Ni3CoSi8 (P4/mmm, tetragonal) | LDA | average volume per atom 12.6 Å³ per atom
Ni2Ru2SiGe (P3m1, trigonal), at 2.5 gigapascals | MACE-MPA-0 (machine-learned potential) | average volume per atom 12.3 Å³ per atom